Simulation summary

Within r²SCAN, Na replacing Lu (site 2 of 2) in LSO (Lu$_2$SiO$_5$) [P2$_1$/c, #14] (1 in 8) is found to have a substitution energy of 9.5 eV.
P replacing Sn in alpha-PbO2-type tin dioxide [Pbcn, #60] (1 in 8) was studied in WC, where its substitution energy equals 0.8 eV.
Within r²SCAN, Co replacing Ni (site 1 of 2) in nickel zinc oxide Ni$_4$ZnO$_8$ [R$\bar{3}$m, #166] (1 in 8) (remark: not the ground state) is found to have a substitution energy of -0.2 eV.
Within MS0, Hf substituting for Nb (next to 8 Mn and 6 Nb) in Nb3Mn2Ru [P4/mmm] (1 in 12) (remark: doubtful: it includes the strain energy of another functional's geometry) is found to have a substitution energy of -0.6 eV.